Calculated properties

When a Ga atom (bonded to 4 O; 3.34 Å from the defect) at interstitial H (charge +1; as a hydroxyl; nearest metals Ga at 2.4 Å, In at 2.6 Å, Zn at 2.8 Å, Ga at 3.2 Å and Zn at 3.3 Å) in low-density non-crystalline InGaZnO4 (mass density 4.75 g/cm³) is calculated with LAK on r²SCAN geometries (remark: such values missed their lab check; a learned potential made the glass), the C_Q (e²qQ/h) of ⁷¹Ga is 16.7 MHz.

When a Ga atom (with a share of the trapped electrons; neighbours O at 1.90, 1.94 and 1.99 Å; nearest metal Ga at 2.46 Å; 1.87 Å from the defect) at an O vacancy (charge 0; the missing O was bonded to 3 Ga; nearest metals Ga at 1.7 Å, Ga at 1.9 Å, Ga at 3.1 Å, Ga at 3.2 Å and Ga at 3.7 Å) in amorphous Ga2O3 is calculated with HSE06 on r²SCAN geometries (remark: such values missed their lab check; a learned potential made the glass; includes a lasting rearrangement of the glass; the sign means little, as η is near 1), the C_Q (e²qQ/h) of ⁷¹Ga is 27.9 MHz and the EFG tensor asymmetry is 0.99.

When a Ga atom (bonded to 6 O; 3.54 Å from the defect) at interstitial H (charge +1; as a hydroxyl; nearest metals Ga at 2.5 Å, Ga at 2.5 Å, Ga at 2.7 Å, Ga at 3.3 Å and Ga at 3.5 Å) in amorphous In-Ga oxide (In:Ga = 1:2) is calculated with LAK on r²SCAN geometries (remark: such values missed their lab check; a learned potential made the glass), the C_Q (e²qQ/h) of ⁷¹Ga is -17.4 MHz.

We ran DFT-r2SCAN on a Ga atom (bonded to 4 O; 3.39 Å from the defect) at an O vacancy (charge +2; the missing O was bonded to 2 In and 1 Ga; nearest metals In at 2.4 Å, In at 2.5 Å, Ga at 3.0 Å, In at 3.2 Å and Ga at 3.4 Å) in In-Ga-O in the amorphous phase (In:Ga at. ratio 3:1) (remark: such values missed their lab check; a learned potential made the glass) and found that its C_Q (e²qQ/h) of ⁷¹Ga is -15.2 MHz and its EFG tensor asymmetry is 0.72.

We ran DFT-r2SCAN on a Ga atom (bonded to 4 O; 3.45 Å from the defect) at interstitial H (charge -1; as a hydroxyl; nearest metals Ga at 2.5 Å, In at 2.5 Å, Ga at 2.5 Å, Ga at 2.8 Å and In at 2.9 Å) in amorphous In-Ga oxide (In:Ga = 1:5) (remark: such values missed their lab check; a learned potential made the glass; metals trap two of the electrons, and in HSE06 such forms are almost never as stable as charge +1) and found that its C_Q (e²qQ/h) of ⁷¹Ga is 15.3 MHz and its EFG tensor asymmetry is 0.70.

We ran LAK on r²SCAN geometries on a Ga atom (with a share of the trapped electrons; neighbours O at 1.87, 1.87 and 1.92 Å; nearest metal Zn at 2.33 Å; 3.32 Å from the defect) at interstitial H (charge -1; as a hydroxyl; nearest metals In at 2.6 Å, In at 2.6 Å, In at 3.2 Å, Ga at 3.3 Å and Zn at 3.7 Å) in amorphous multicomponent oxide with In, Ga and Zn cations in a mole ratio of 3:1:1 (remark: such values missed their lab check; a learned potential made the glass; metals trap two of the electrons, and in HSE06 such forms are almost never as stable as charge +1) and found that its C_Q (e²qQ/h) of ⁷¹Ga is -26.5 MHz and its EFG tensor asymmetry is 0.41.

When a Ga atom (bonded to 4 O at 1.82 to 1.89 Å) in amorphous multicomponent oxide with In, Ga and Zn cations in a mole ratio of 5:1:6 (defect-free, quenched sample 4) is calculated with LAK on r²SCAN geometries (remark: such values missed their lab check; a learned potential made the glass), the C_Q (e²qQ/h) of ⁷¹Ga is 9.1 MHz.

We ran HSE06 on r²SCAN geometries on a Ga atom (bonded to 4 O; 3.86 Å from the defect) at an O vacancy holding one H (charge -1; as H on metal; the missing O was bonded to 1 In and 2 Ga; nearest metals Ga at 1.8 Å, Ga at 1.8 Å, In at 2.1 Å, Ga at 3.6 Å and Ga at 3.6 Å) in amorphous multicomponent oxide with In, Ga and Zn cations in a mole ratio of 2:3:1 (remark: such values missed their lab check; a learned potential made the glass; it may ionize in a larger cell; metals trap two of the electrons, and in HSE06 such forms are almost never as stable as charge +1) and found that its C_Q (e²qQ/h) of ⁷¹Ga is -27.4 MHz.

We ran LAK on r²SCAN geometries on a Ga atom (bonded to 5 O; 2.45 Å from the defect) at interstitial H (charge -1; as a hydroxyl; nearest metals Zn at 2.3 Å, Ga at 2.4 Å, Zn at 2.9 Å, In at 2.9 Å and Ga at 3.0 Å) in amorphous multicomponent oxide with In, Ga and Zn cations in a mole ratio of 1:2:1 (remark: such values missed their lab check; a learned potential made the glass; metals trap two of the electrons, and in HSE06 such forms are almost never as stable as charge +1; includes a lasting rearrangement of the glass) and found that its C_Q (e²qQ/h) of ⁷¹Ga is -13.3 MHz.

We ran LAK on r²SCAN geometries on a Ga atom (bonded to 4 O; 2.43 Å from the defect) at an O vacancy holding two H (charge +2; as one H on metal and a hydroxyl; the missing O was bonded to 1 In, 1 Ga and 2 Zn; nearest metals In at 2.0 Å, Zn at 2.2 Å, Zn at 2.4 Å, Ga at 2.6 Å and Zn at 3.5 Å) in amorphous multicomponent oxide with In, Ga and Zn cations in a mole ratio of 1:1:2 (remark: such values missed their lab check; a learned potential made the glass; includes a lasting rearrangement of the glass) and found that its C_Q (e²qQ/h) of ⁷¹Ga is -19.4 MHz.

When a Ga atom (bonded to 4 O at 1.83 to 1.88 Å) in amorphous In-Ga-Zn oxide (In:Ga:Zn = 3:1:2) (defect-free, quenched sample 4) is calculated with DFT-r2SCAN (remark: such values missed their lab check; a learned potential made the glass), the C_Q (e²qQ/h) of ⁷¹Ga is 15.3 MHz and the EFG tensor asymmetry is 0.36.

When a Ga atom (bonded to 5 O; 3.25 Å from the defect) at an O vacancy holding two H (charge +2; as one H on metal and a hydroxyl; the missing O was bonded to 2 In, 1 Ga and 1 Zn; nearest metals Ga at 1.9 Å, Zn at 2.4 Å, In at 2.7 Å, In at 3.0 Å and In at 3.7 Å) in amorphous multicomponent oxide with In, Ga and Zn cations in a mole ratio of 3:2:1 is calculated with LAK on r²SCAN geometries (remark: such values missed their lab check; a learned potential made the glass), the C_Q (e²qQ/h) of ⁷¹Ga is 4.5 MHz.

When a Ga atom (bonded to 5 O; 3.28 Å from the defect) at an O vacancy holding two H (charge 0; as two H on metals; the missing O was bonded to 3 Ga; nearest metals Ga at 1.9 Å, Ga at 2.0 Å, Ga at 2.4 Å, Ga at 3.3 Å and Ga at 3.4 Å) in Ga-Zn-O in the amorphous phase (Ga:Zn at. ratio 2:1) is calculated with LAK on r²SCAN geometries (remark: such values missed their lab check; a learned potential made the glass), the C_Q (e²qQ/h) of ⁷¹Ga is -17.2 MHz.

When a Ga atom (neighbours O at 1.83, 1.84 and 1.90 Å; H at 1.64 Å; nearest metal Zn at 2.84 Å; 1.64 Å from the defect) at an O vacancy holding two H (charge +2; as one H on metal and a hydroxyl; the missing O was bonded to 2 Ga and 1 Zn; nearest metals Ga at 1.8 Å, Ga at 1.9 Å, Zn at 2.1 Å, Ga at 2.5 Å and Ga at 3.7 Å) in amorphous multicomponent oxide with In, Ga and Zn cations in a mole ratio of 2:1:1 is calculated with LAK on r²SCAN geometries (remark: such values missed their lab check; a learned potential made the glass), the C_Q (e²qQ/h) of ⁷¹Ga is 19.1 MHz and the EFG tensor asymmetry is 0.61.

We ran LAK on r²SCAN geometries on a Ga atom (bonded to 4 O; 3.05 Å from the defect) at an O vacancy (charge 0; the missing O was bonded to 1 Ga and 3 Zn; nearest metals Zn at 1.4 Å, Ga at 1.6 Å, Zn at 2.0 Å, Zn at 2.0 Å and Ga at 3.1 Å) in amorphous multicomponent oxide with In, Ga and Zn cations in a mole ratio of 1:3:2 (remark: such values missed their lab check; a learned potential made the glass) and found that its C_Q (e²qQ/h) of ⁷¹Ga is 14.3 MHz.

When a Ga atom (bonded to 4 O at 1.80 to 1.85 Å) in amorphous multicomponent oxide with In, Ga and Zn cations in a mole ratio of 2:2:1 (defect-free, quenched sample 2) is calculated with r²SCAN with semicore states (remark: such values missed their lab check; a learned potential made the glass), the C_Q (e²qQ/h) of ⁷¹Ga is -16.7 MHz.